First-principles data

With DFT (r2SCAN), we obtain for V_O with 2 N substituting for 2 adjacent O, near the amorphous Al2O3/amorphous InGaZnO4 interface (0.6 Å from interface 1 on the amorphous Al2O3 side) (remark: one site in one model; a lower structure may be missing; a nearby site is lower; a lower state of another sort isn't counted; the defect moves or rebonds away from this site; includes a wider rearrangement of the stack; not checked against measurements) a passivation reaction energy (exothermic negative), chemical potentials from N2 and O2 molecules, Fermi level at midgap of amorphous InGaZnO4 of 9.21 eV.

With HISS, we obtain for an O vacancy with 2 N in place of 2 O beside it near the interface of amorphous Al2O3 on bixbyite In2O3(001) (0.0 Å into the bixbyite In2O3 from interface 1) (remark: one site in one model; includes a wider rearrangement of the stack; not checked against measurements) a passivation reaction energy (negative if exothermic) exchanging atoms with N2 molecules and O2 molecules (Fermi level at mid-gap of bixbyite In2O3) of 2.45 eV.

With HISS, we obtain for an O vacancy with 2 N in place of 2 O beside it near the interface of amorphous Al2O3 on amorphous InGaZn4O7 (0.1 Å into the amorphous Al2O3 from interface 1) (remark: one site in one model; a nearby site is lower; a lower state of another sort isn't counted; a lower structure may be missing; the defect moves or rebonds away from this site; includes a wider rearrangement of the stack; not checked against measurements) a passivation reaction energy (exothermic negative), chemical potentials from N2 and O2 molecules, Fermi level at midgap of amorphous InGaZn4O7 of 6.19 eV.